| Formula | Symmetry | System | Theory | Result |
|---|---|---|---|---|
| hexagonal TmMn₂ intermetallic | P6₃/mmc | (0001) facet, terminated by a half-occupied layer of Mn, with Tm beneath | r2SCAN | scalar surface stress ½ Tr f (positive if tensile) 1.2 N/m |
| FeCoSn2 | P2/m | (001) surface, ending in half a plane of CoSn over Sn and 2 Fe and, on the other side, ending in half a plane of CoSn over Sn and FeCo | r2SCAN | mean specific surface energy 1.11 J/m^2; mean direction-averaged surface stress (tensile positive) 1.1 N/m |